Q: What does SCAN give for PtAlS₂ (R-3m)?
A: The density of states within about 0.2 eV of the Fermi level is 0.407 states/eV per atom and the mean Fermi velocity is 4.342 10⁵ m/s.

Task: estimate the DFT-PBEsol result for Ga₂NiHf₆ (P-62m).
Answer: density of states within about 0.2 eV of the Fermi level 1.027 states/eV per atom, shear modulus (Hill average) 66.54 GPa, Young's modulus (Hill average) 170.4 GPa, elastic constant C11 215.0 GPa, elastic constant C12 85.18 GPa and elastic constant C13 91.72 GPa

Task: estimate the HISS result for CrWB₂ (Amm2).
Answer: density of states within about 0.2 eV of the Fermi level 0.320 states/eV per atom and mean Fermi velocity 6.430 10⁵ m/s

Q: What does mBEEF give for WC-type niobium nitride (P-6m2) (-3% biaxial strain in the (10-10) plane)?
A: The density of states within about 0.2 eV of the Fermi level is 0.103 states/eV per atom, the energy relative to the unstrained cell is 49.33 meV/atom and the mean in-plane stress, positive in tension is -25.07 GPa.